crystal	case	theory	remark	result
amorphous indium gallium zinc oxide with an atomic ratio of In:Ga:Zn = 10:1:1	In atom (bonded to 4 O and 1 H; to 5 O without the defect; 2.01 Å from the defect) at an O vacancy holding one H (charge +1; as H on metal; the missing O was bonded to 4 In; nearest metals In at 2.2 Å, In at 2.2 Å, In at 2.5 Å, In at 3.1 Å and Zn at 3.4 Å)	HSE06 on r2SCAN geometries	such values missed their lab check, which had only other elements; a learned potential made the glass; the sign means little, as η is near 1	¹¹⁵In NQCC (C_Q) -184 MHz
amorphous In-Ga oxide (In:Ga = 3:1)	In atom (bonded to 5 O; 3.90 Å from the defect) at an O vacancy holding two H (charge 0; as two H on metals; the missing O was bonded to 1 In and 2 Ga; nearest metals Ga at 1.8 Å, In at 2.2 Å, Ga at 2.5 Å, Ga at 2.9 Å and Ga at 3.5 Å)	r²SCAN	such values missed their lab check, which had only other elements; a learned potential made the glass	¹¹⁵In NQCC (C_Q) 265 MHz; EFG asymmetry parameter η 0.47
amorphous InGaZnO4	In atom (bonded to 7 O; 3.76 Å from the defect) at an O vacancy (charge 0; the missing O was bonded to 1 In, 1 Ga and 2 Zn; nearest metals Ga at 1.5 Å, Zn at 1.7 Å, In at 2.3 Å, Zn at 2.6 Å and Zn at 3.3 Å)	LAK on r2SCAN geometries	such values missed their lab check, which had only other elements; a learned potential made the glass	¹¹⁵In NQCC (C_Q) 262 MHz
amorphous indium gallium zinc oxide with an atomic ratio of In:Ga:Zn = 4:2:3	In atom (bonded to 4 O; 3.37 Å from the defect) at an O vacancy (charge 0; the missing O was bonded to 2 In and 2 Zn; nearest metals In at 1.7 Å, In at 2.2 Å, Zn at 2.2 Å, Zn at 2.6 Å and In at 3.4 Å)	HSE06 on r2SCAN geometries	such values missed their lab check, which had only other elements; a learned potential made the glass	¹¹⁵In NQCC (C_Q) -350 MHz
In2O3 with an amorphous structure	In atom (bonded to 5 O; 3.92 Å from the defect) at an O vacancy holding two H (charge +2; as one H on metal and a hydroxyl; the missing O was bonded to 4 In; nearest metals In at 2.0 Å, In at 2.1 Å, In at 2.7 Å, In at 2.8 Å and In at 3.8 Å)	r²SCAN	such values missed their lab check, which had only other elements; a learned potential made the glass	¹¹⁵In NQCC (C_Q) -253 MHz; EFG asymmetry parameter η 0.85
amorphous In-Ga-Zn oxide (In:Ga:Zn = 4:1:1)	In atom (bonded to 6 O; 2.62 Å from the defect) at interstitial H (charge -1; as a hydroxyl; nearest metals Zn at 2.2 Å, In at 2.4 Å, In at 2.6 Å, Ga at 2.7 Å and Zn at 3.2 Å)	r²SCAN	such values missed their lab check, which had only other elements; a learned potential made the glass; the structure isn't a minimum in HSE06; metals trap two of the electrons, and in HSE06 such forms are almost never as stable as charge +1; includes a lasting rearrangement of the glass	¹¹⁵In NQCC (C_Q) -162 MHz; EFG asymmetry parameter η 0.76
amorphous indium gallium zinc oxide with an atomic ratio of In:Ga:Zn = 2:1:1	In atom (bonded to 4 O; to 5 O without the defect; 3.56 Å from the defect) at interstitial H (charge -1; as a hydroxyl; nearest metals In at 2.6 Å, In at 2.6 Å, Ga at 2.6 Å, In at 3.0 Å and In at 3.1 Å)	HSE06 on r2SCAN geometries	such values missed their lab check, which had only other elements; a learned potential made the glass; it may ionize in a larger cell; metals trap two of the electrons, and in HSE06 such forms are almost never as stable as charge +1; includes a lasting rearrangement of the glass	¹¹⁵In NQCC (C_Q) -349 MHz
amorphous In-Ga-Zn oxide (In:Ga:Zn = 3:1:1)	In atom (bonded to 4 O; to 5 O without the defect; 2.62 Å from the defect) at an O vacancy holding two H (charge +2; as one H on metal and a hydroxyl; the missing O was bonded to 3 In and 1 Ga; nearest metals Ga at 1.7 Å, In at 2.3 Å, In at 2.6 Å, In at 2.9 Å and In at 3.3 Å)	HSE06 on r2SCAN geometries	such values missed their lab check, which had only other elements; a learned potential made the glass	¹¹⁵In NQCC (C_Q) 248 MHz